Task: estimate the PBEsol+D3(BJ) result for a two-dimensional (2D) nanosheet of Sn$_{2}$S$_{3}$Se [Pmc2$_{1}$] (2 layers thick) (remark: doubtful).
Answer: electron affinity (EA) 5.18 eV

Task: estimate the r²SCAN result for PbCdSSe (11$\bar{2}$0) [R3m] (8.1 Å thin film).
Answer: electron affinity (EA) 3.12 eV